First-principles data

Calculations on the (11-2) surface of β-OsP4 [P-1] (ending in 2 P over 3 P, from the bulk band edges) with r2SCAN yield an electron affinity χ of 4.28 eV.
Calculations on the (01-12) facet of Al1 Bi1 F6 [R-3, no. 148] (F termination above 2 F, from the bulk band edges) with HSE06 yield an electron affinity χ of 2.52 eV.
With HSE06, we obtain for the (110) surface of AgPdRhO4 [Imma] (ending in Ag over 2 O, from the bulk band edges) an electron affinity χ of 4.04 eV.
With r2SCAN, we obtain for the (011) surface of CuMg(SeO4)2 [P21/c] (ending in O over O, from the bulk band edges) an electron affinity χ of 6.65 eV.